Calculated properties

Q: What does GGA-PBE give for monoclinic BaSrHfTiO6 (Cm)?
A: The average bond length from Ti to its 6 closest atoms is 1.990 Å and the average bond length from Hf to its 6 closest atoms is 2.094 Å.

Task: estimate the HSEsol result for the (010) surface of monoclinic Cu2GeS3 (Cc) (16.7 Å film).
Answer: electron affinity (EA) 4.4 eV